Computed values

At the DFT-PBEsol level, the band of the bend of NH bonded to two Si (the highest in wavenumber of 3 such; one mode per cell) at the reacting site after the step N-H* + SiMe3Cl → N-SiMe2Cl* + CH4 on β-Si3N4(0001) with 6.0 NH2 and 6.0 NH per nm² (1.5 nm² cell) (remark: such values missed their lab check in r2SCAN+rVV10; the product may have lower forms) shows a harmonic wavenumber of 1254 cm-1.
At the r2SCAN+rVV10 level, free-standing α-Ga2O3 in the corundum structure (R-3c, (11-20) slab, thickness = 6 cation layers) (HF adsorbed on both surfaces at 2 per 39 Å² each, indexed to lattice parameters 5.0, 5.0 and 13.4 Å) (remark: not checked against measurements) shows a mean bond length of F bound to 1 cation (at the surface) of 1.82 Å, a mean Bader charge of F bound to 1 cation (at the surface) of -0.76 e, a mean bond length of F bound to 2 cations (at the surface) of 1.96 Å, a mean Bader charge of F bound to 2 cations (at the surface) of -0.76 e, a mean bond length of O bound to 3 cations (at the surface) of 1.92 Å and a mean Bader charge of O bound to 3 cations (at the surface) of -1.26 e.